Simulation summary

Ti2ZrHfGe4Si4 (space group C2)
functional: PBE
near-Fermi-level density of states (DOS, window half-width ≈ 0.4 eV): 0.356 states/eV per atom
formation energy referenced to the C2 phases of HfTiGe2Si2 and ZrTiGe2Si2: -0.012 meV/atom

Cu (space group Fm-3m)
functional: LDA (VWN)
near-Fermi-level density of states (DOS, window half-width ≈ 0.4 eV): 0.281 states/eV per atom

Y2BiO2 (space group I4/mmm), S substituting for O, 10% S
functional: PBE
near-Fermi-level density of states (DOS, window half-width ≈ 0.4 eV): 0.139 states/eV per atom

B2NAs (space group P1)
functional: PBE+D3(BJ)
remark: doubtful: it relaxed to a cell whose proportions differ from the given one's by over 8%
near-Fermi-level density of states (DOS, window half-width ≈ 0.4 eV): 0.178 states/eV per atom

NbZrC2 (space group P4/mmm), Pb on the Zr site, 1 in 8
functional: LDA
near-Fermi-level density of states (DOS, window half-width ≈ 0.4 eV): 0.308 states/eV per atom

ZnCuAg (space group Imma)
functional: PBE
near-Fermi-level density of states (DOS, window half-width ≈ 0.4 eV): 0.328 states/eV per atom

Al2Au2Th (space group P4/nmm)
functional: PBEsol
near-Fermi-level density of states (DOS, window half-width ≈ 0.4 eV): 0.420 states/eV per atom

TiZr3N2 (space group Amm2), Ta on the Zr site (site 2 of 2), 1 in 12
functional: PBE
near-Fermi-level density of states (DOS, window half-width ≈ 0.4 eV): 0.518 states/eV per atom

GaNi6Si (space group P4/mmm)
functional: RPBE
remark: doubtful
near-Fermi-level density of states (DOS, window half-width ≈ 0.4 eV): 0.714 states/eV per atom
degree of spin polarisation around EF: -25.06 %

HfSiGe (space group F222)
functional: LAK
near-Fermi-level density of states (DOS, window half-width ≈ 0.4 eV): 0.280 states/eV per atom

SnSi3 (space group P2_1/m), Bi on the Sn site, 1 in 8
functional: PBEsol
near-Fermi-level density of states (DOS, window half-width ≈ 0.4 eV): 0.241 states/eV per atom

Ti4HfN5 (space group R-3m), S on the N site (site 3 of 3), 5% S
functional: PBE
near-Fermi-level density of states (DOS, window half-width ≈ 0.4 eV): 0.407 states/eV per atom

ScCo3B2 (space group P6/mmm), C substituting for B, 16.7% C
functional: PBEsol
near-Fermi-level density of states (DOS, window half-width ≈ 0.4 eV): 0.539 states/eV per atom

Sn4La3 (space group P2_1/m), Ga on the Sn site (next to 7 La and 2 Sn), 1 in 16
functional: LDA
near-Fermi-level density of states (DOS, window half-width ≈ 0.4 eV): 0.543 states/eV per atom

Nb2AsP (space group Imm2)
functional: PW91
near-Fermi-level density of states (DOS, window half-width ≈ 0.4 eV): 0.288 states/eV per atom

Nb2ZrN3 (space group Amm2)
functional: r2SCAN
near-Fermi-level density of states (DOS, window half-width ≈ 0.4 eV): 0.375 states/eV per atom